Calculated properties

tetragonal Sr2Au2BiSb (P-4m2, #115) | r2SCAN | average DOS within approximately ±0.4 eV of the Fermi level 0.098 states/eV per atom | largest normal-mode wavenumber at the simulation cell's Brillouin-zone center 145.8 cm⁻¹ | enthalpy of mixing ΔH_mix from the F-43m end members SrAuBi and SrAuSb 1.919 meV/atom
AlB2-type manganese diboride, sheared by +3.38% between the [0001] and [11-20] axes | HISS | average DOS within approximately ±0.4 eV of the Fermi level 0.087 states/eV per atom | largest normal-mode wavenumber at the simulation cell's Brillouin-zone center 957.9 cm⁻¹ | strain energy 3.118 meV/atom | stress in shear 3.524 GPa
Ag3SbTe4 (C2/m) | LDA | average DOS within approximately ±0.4 eV of the Fermi level 0.430 states/eV per atom
Sc3ZnO (Pm-3m) | HSE06 | average DOS within approximately ±0.4 eV of the Fermi level 0.357 states/eV per atom